DFT results

adsorbate-free Ru(0001), Co atom (bonded to 4 C and Co, and to 2 Ru of the surface; one of 2 alike) of intact adsorbed dicobalt hexacarbonyl tert-butylacetylene, coverage 0.63 × 10¹⁴ cm⁻² / RPBE ΔSCF on r2SCAN+rVV10 geometries (remark: its lab check passed, but had no case like this; partly dissociated, with a bond stretched by over 18%; its calibration, in a metal, may not carry over; less sure for a transition metal in a compound) / Co 2p3/2 core-level binding energy relative to EF (calibrated against one experimental peak): 779.25 eV
adsorbate-free Co(0001), surface Co atom (bonded to 2 H and 9 Co; 0.1 Å above the adsorbate-free surface's top heavy atom) beside reacted H2Se (split into Se (on Co) and 2 × H (on Co)), coverage 1.19 × 10¹⁴ cm⁻² / PBEsol ΔSCF on r2SCAN+rVV10 geometries (remark: its lab check passed, but had no case like this; its calibration, in a metal, may not carry over; other products may be lower; about the mean of a spin-split line) / Co 2p3/2 core-level binding energy relative to EF (calibrated against one experimental peak): 778.17 eV
bare CoSi2(111) slab whose topmost trilayer is Si–Co–Si, surface Co atom (bonded to 7 Si, and to Br and Ti of the adsorbate; 0.3 Å below the adsorbate-free surface's top heavy atom) beside reacted TiBr4 (split into Br3Ti (on Co and Si) and Br (on Co and Si)), coverage 0.91 × 10¹⁴ cm⁻² / PBEsol ΔSCF on r2SCAN+rVV10 geometries (remark: its lab check passed, but had no case like this; its calibration, in a metal, may not carry over; other products may be lower) / Co 2p3/2 core-level binding energy relative to EF (calibrated against one experimental peak): 778.49 eV
adsorbate-free Al(111), Co atom (bonded to 4 C, and to 3 Al of the surface) of intact adsorbed CoCp(CO)2, coverage 0.91 × 10¹⁴ cm⁻² / RPBE ΔSCF on r2SCAN+rVV10 geometries (remark: its lab check passed, but had no case like this; partly dissociated, with a bond stretched by over 18%; its calibration, in a metal, may not carry over; less sure for a transition metal in a compound) / Co 2p3/2 core-level binding energy relative to EF (calibrated against one experimental peak): 779.36 eV
Si(100)-(2×1) with every dimer capped by one OH and one H, the OH groups aligned on one side of the row, Co atom (in C3HCoNO4; bonded to 3 C and N, and to Si of the surface) of reacted Co(CO)3(NO) (turned into C3HCoNO4 (with H from the slab, on Si)), coverage 0.85 × 10¹⁴ cm⁻² / r2SCAN ΔSCF on r2SCAN+rVV10 geometries (remark: its lab check passed, but had no case like this; the surface is metastable, as it has a lower form; its calibration, in a metal, may not carry over; other products may be lower; less sure for a transition metal in a compound) / Co 2p3/2 binding energy (referenced to the vacuum level of the adsorbate-free surface, calibrated to one measured line): 784.73 eV
bare Ge(100), with buckled dimers (p(2×2)), Co atom (bonded to 5 C and Co, and to Ge of the surface) of intact adsorbed dicobalt hexacarbonyl tert-butylacetylene, coverage 0.78 per nm² / PBEsol ΔSCF on r2SCAN+rVV10 geometries (remark: its lab check passed, but had no case like this; partly dissociated, with a bond stretched by over 18%; its calibration, in a metal, may not carry over; less sure for a transition metal in a compound) / Co 2p3/2 binding energy (referenced to the vacuum level of the adsorbate-free surface, calibrated to one measured line): 784.94 eV
adsorbate-free W(110), Co atom (in C5H5Co; bonded to 5 C, and to 4 W of the surface) of the adsorbed product of the step Co(C5H5)(CO)* → Co(C5H5)* + CO* (earlier: CoCp(CO)2 dissociates at its bond to CO), coverage 0.88 × 10¹⁴ cm⁻² / RPBE ΔSCF on r2SCAN+rVV10 geometries (remark: its lab check passed, but had no case like this; its calibration, in a metal, may not carry over; the product may have lower forms; less sure for a transition metal in a compound) / Co 2p3/2 core-level binding energy relative to EF (calibrated against one experimental peak): 778.76 eV
GaAs(110) (clean surface), Co atom (bonded to 7 C, and to Ga of the surface) of intact adsorbed CoCp(CO)2, coverage 0.74 × 10¹⁴ cm⁻² / HSE06 ΔSCF on r2SCAN+rVV10 geometries (remark: its lab check passed, but had no case like this; its calibration, in a metal, may not carry over; less sure, as electrons probably drifted into a level that the hole pulls down; less sure for a transition metal in a compound) / Co 2p3/2 binding energy (referenced to the vacuum level of the adsorbate-free surface, calibrated to one measured line): 786.01 eV